DFT results

We ran DFT (r2SCAN) on GaAlAs2 (space group P-4m2) in which Mg replaces 6.25% of the Al atoms (6.8×10²⁰ cm⁻³) (ordered alloy, periodically repeated neutral dopants, lattice constants fixed at the undoped r2SCAN values) (remark: the same calculation in HSE06 missed its lab check) and found that its relative SOC shift of the hole optical mass in the pristine crystal under equivalent rigid-band hole doping is 23 %.
We ran DFT (r2SCAN) on Sb-site-doped GaSb (F-43m) with 2.7×10²⁰ Te atoms per cm³ (1.56% of that sublattice) (periodically arranged neutral dopants, cell fixed to the undoped r2SCAN+rVV10 one) (remark: the same calculation in HSE06 missed its lab check) and found that its relative change in optical effective mass due to spin-orbit coupling for the undoped host with rigid bands at the same electron density is 1 %.
We ran DFT (r2SCAN) on P-site-doped BP (F-43m) with 6.7×10²⁰ S atoms per cm³ (1.56% of that sublattice) (periodic charge-neutral doping, pristine r2SCAN lattice constants) (remark: the same calculation in HSE06 missed its lab check) and found that its relative change in optical effective mass due to spin-orbit coupling for the undoped host with rigid bands at the same electron density is 0.0 %.
When Te-site-doped CdTe (F-43m) with 4.5×10²⁰ I atoms per cm³ (3.12% of that sublattice) (periodically arranged neutral dopants, cell fixed to the undoped r2SCAN+rVV10 one) is calculated with DFT (r2SCAN) (remark: the same calculation in HSE06 missed its lab check), the relative change in optical effective mass due to spin-orbit coupling for the undoped host with rigid bands at the same electron density is 0.0 %.
We ran DFT (r2SCAN) on Sb-site-doped GaSb (F-43m) with 5.5×10²⁰ Te atoms per cm³ (3.12% of that sublattice) (periodically arranged neutral dopants, cell fixed to the undoped r2SCAN+rVV10 one) (remark: the same calculation in HSE06 missed its lab check) and found that its relative change in optical effective mass due to spin-orbit coupling for the undoped host with rigid bands at the same electron density is 1 %.
We ran DFT (r2SCAN) on anatase TiO2 (I41/amd) with a 1.56% Ta fraction on the Ti sublattice (4.6×10²⁰ cm⁻³) (periodic charge-neutral doping, pristine r2SCAN lattice constants) (remark: the same calculation in HSE06 missed its lab check) and found that its relative change in optical effective mass due to spin-orbit coupling for the undoped host with rigid bands at the same electron density is 0.0 %.
We ran DFT (r2SCAN) on Ta_Mg-doped MgZnO2 (Pmc21) at 6.25% site fraction, 1.3×10²¹ Ta/cm³ (ordered alloy, periodic array of neutral dopants, at the undoped r2SCAN lattice, site symmetry 1) (remark: the same calculation in HSE06 missed its lab check; another form is close in energy, and other methods may prefer it) and found that its relative change in optical effective mass due to spin-orbit coupling for the undoped host with rigid bands at the same electron density is 0.0 %.
We ran DFT (r2SCAN) on C-substituted InN (P63mc, In-site dopant fraction 2.78%, dopant density 8.9×10²⁰ cm⁻³) (periodic array of neutral dopants, at the undoped r2SCAN lattice, site symmetry m) (remark: the same calculation in HSE06 missed its lab check) and found that its relative change in optical effective mass due to spin-orbit coupling for the undoped host with rigid bands at the same electron density is 0.0 %.
When In2O3 (Ia-3) with I on 1.04% of the O sites (4.8×10²⁰ cm⁻³) (periodic array of neutral dopants, at the undoped r2SCAN lattice) is calculated with DFT (r2SCAN) (remark: the same calculation in HSE06 missed its lab check), the relative change in optical effective mass due to spin-orbit coupling for the undoped host with rigid bands at the same electron density is 0.0 %.
When 1.4×10²¹ cm⁻³ Zn-doped GaAlAs2 (P-4m2 host, Al-site dopant fraction 12.5%) (ordered alloy, periodically repeated neutral dopants, lattice constants fixed at the undoped r2SCAN values) is calculated with DFT (r2SCAN) (remark: the same calculation in HSE06 missed its lab check), the relative SOC shift of the hole optical mass in the pristine crystal under equivalent rigid-band hole doping is 19 %.
We ran DFT (r2SCAN) on In-site-doped InSb (F-43m) with 4.5×10²⁰ Sn atoms per cm³ (3.12% of that sublattice) (periodically arranged neutral dopants, cell fixed to the undoped r2SCAN+rVV10 one) (remark: the same calculation in HSE06 missed its lab check) and found that its relative change in optical effective mass due to spin-orbit coupling for the undoped host with rigid bands at the same electron density is -1 %.
When AlAs (F-43m) with S on 1.56% of the As sites (3.4×10²⁰ cm⁻³) (periodic array of neutral dopants, at the undoped r2SCAN lattice) is calculated with DFT (r2SCAN) (remark: the same calculation in HSE06 missed its lab check), the relative change in optical effective mass due to spin-orbit coupling for the undoped host with rigid bands at the same electron density is 0.0 %.